{"formula": "Sr2Ni2Ir", "sg": "#71", "xc": "r2SCAN meta-GGA", "n(Ni 3d) per atom summed over filled states": 9.0, "normalized first moment of the occupied Ni 3d projected density of states about EF [eV]": -1.60, "n(Ir 5d) per atom summed over filled states": 8.5, "normalized first moment of the occupied Ir 5d projected density of states about EF [eV]": -2.46}
{"formula": "GaF3", "sg": "#227", "xc": "r²SCAN + spin-orbit coupling", "VB spin splitting [meV]": 0.00, "spin-splitting coefficient αVB [eV Å]": 0.00, "SOC-induced conduction-band spin splitting [meV]": 0.00, "spin-splitting strength α in the conduction band [eV Å]": 0.00}
{"formula": "Bi2Al4O9", "sg": "#55", "xc": "HSE06 hybrid DFT", "calculated bandgap energy [eV]": 4.09}
{"formula": "Sc2Zr2BiSb", "sg": "#107", "xc": "r2SCAN meta-GGA", "N(EF) [per eV per atom]": 1.06}
{"formula": "V4OF11", "sg": "#1", "xc": "r²SCAN+U", "valence band edge splitting ΔEv between spin channels [eV]": 3.02, "absolute difference between majority- and minority-spin CBM energies [eV]": 1.14}
{"formula": "Rh2PtZn4", "sg": "#139", "xc": "r2SCAN meta-GGA", "K0 [GPa]": 164}
{"formula": "Zr4Pt", "sg": "#139", "xc": "r2SCAN meta-GGA", "unscreened free-carrier plasma energy ħω_p [eV]": 4.21, "lowest unscreened intraband plasma energy over electric-field directions [eV]": 3.02, "lowest plasmon energy [eV]": 15.89, "plasmonic figure of merit −ε′/ε″ at 633 nm": 0.32, "solar absorptance of an opaque sample [%]": 35, "daylight transmittance of a 10 nm film [%]": 23}
{"formula": "Zr2Cu2Ga", "sg": "#127", "xc": "r2SCAN meta-GGA", "cell volume per atom [Å^3/atom]": 16.9}